Computed values

formula; space group; case; theory; remark; result; experimental value
ordered PtSe1.5Te0.5; P3m1, No. 156; I_Se defect (site 2 of 3), 16.7% I; rev-vdW-DF2; -; density of states within about 0.4 eV of the Fermi energy 0.420 states/eV per atom; -
As2Ga3O12P; C2, No. 5; -; PBEsol; -; volume per atom 13.5 Å^3/atom; -
SSb2Te2; R3m, No. 160; two-dimensional (2D) nanosheet, 2 layers; PET-OMAD-S+D3(BJ) (machine-learned potential); -; energy of cleavage 0.81 J/m^2; -
LaO8ScTa2; Cm, No. 8; -; MACE-MPA-0 (machine-learned potential); -; volume per atom 13.9 Å^3/atom; -
Mo2S4Se2W; Cm, No. 8; two-dimensional (2D) nanosheet, 2 layers; HSE06@PBE; doubtful; EA 3.59 eV; -
ZrI2; Pmn21; sheet, 1 layer; rev-vdW-DF2; -; EA 3.91 eV; -
tantalum(III) nitride (TaN); -; (11-20)-oriented slab, about 7 Å thick, with Mo for the outermost Ta; PBE; -; workfunction 4.47 eV; -
As2Br2ScV; Pm, No. 6; two-dimensional (2D) nanosheet, 1 layer; PBE+D3(BJ); doubtful; EA 4.83 eV; -
Ga4NP3; P-43m, No. 215; -; PBE+D3(BJ); doubtful; density of states within about 0.4 eV of the Fermi energy 0.036 states/eV per atom; -
RbNaLi2O2; Pmn21; (100) surface, 3.4 Å film; PBEsol; -; surface energy 0.44 J/m^2; -
zinc blende gallium(III) antimonide (1 1 0) surface; F-43m, No. 216; 11.0 Å film; PBEsol; -; calculated E_g (direct) 0.677 eV; bulk GaSb (sphalerite, F-43m): band gap = 0.72 eV (at Γ)
Ag10P2S8ICl3; Cm; -; PBE; -; excess enthalpy over a mechanical mixture of Amm2 Ag5PS4Cl2 and Amm2 Ag5PS4I2 -0.069 meV/atom; -